We ran GGA-PBEsol on HfTiMnRh in P4mm and found that its density of states N(E) averaged over approximately EF ± 0.2 eV is 0.265 states/eV per atom, its average electron speed at the Fermi level is 3.790 10⁵ m/s, its G_VRH is 80.08 GPa, its Hill-averaged Young's modulus is 211.8 GPa, its elastic stiffness c11 is 349.1 GPa and its elastic stiffness c12 is 108.4 GPa.

We ran HSEsol on the (100) surface of SrPdSi3 in I4mm (8.5 Å film) (remark: doubtful) and found that its density of states N(E) averaged over approximately EF ± 0.2 eV is 0.283 states/eV per atom.

When Ta2Nb (100) in I4/mmm (9.8 Å film) is calculated with r²SCAN+SOC, the density of states N(E) averaged over approximately EF ± 0.2 eV is 0.824 states/eV per atom.

We ran r²SCAN+rVV10 on NiCo2Ge2 (11-20) in P-6m2 (7.7 Å film) (remark: not the ground state) and found that its density of states N(E) averaged over approximately EF ± 0.2 eV is 0.603 states/eV per atom, its spin polarization P close to the Fermi level is -19.87 % and its max. atomic spin moment ms is 1.629 Bohr magnetons.

We ran r²SCAN on MnNi5 (10-10) in P-62m (3.7 Å film) and found that its density of states N(E) averaged over approximately EF ± 0.2 eV is 0.759 states/eV per atom, its spin polarization P close to the Fermi level is -63.36 % and its max. atomic spin moment ms is 3.664 Bohr magnetons.

When a thin (100)-oriented layer of Ta3WMo2 (about 9 Å thick (on the ordered crystal's own axes), with Ru for the outermost Mo) is calculated with r²SCAN (remark: doubtful), the density of states N(E) averaged over approximately EF ± 0.2 eV is 0.757 states/eV per atom.

When TaNb6 in I4/mmm is calculated with HISS, the density of states N(E) averaged over approximately EF ± 0.2 eV is 1.205 states/eV per atom.

When Sr2ZnGeN in P21/m is calculated with HSE, the density of states N(E) averaged over approximately EF ± 0.2 eV is 0.429 states/eV per atom.

When Ta2AlC MAX phase (10-10) in P63/mmc (8.0 Å film) is calculated with r²SCAN, the density of states N(E) averaged over approximately EF ± 0.2 eV is 0.491 states/eV per atom.

When HfNi4P2 (001) in P42/mnm (7.1 Å film) is calculated with GGA-PBEsol, the density of states N(E) averaged over approximately EF ± 0.2 eV is 0.707 states/eV per atom.

We ran r²SCAN on SrIrBN (100) in P4/nmm (5.6 Å film) and found that its density of states N(E) averaged over approximately EF ± 0.2 eV is 0.311 states/eV per atom.

When RuPd5GeSi2 in Amm2 is calculated with r²SCAN, the density of states N(E) averaged over approximately EF ± 0.2 eV is 0.431 states/eV per atom.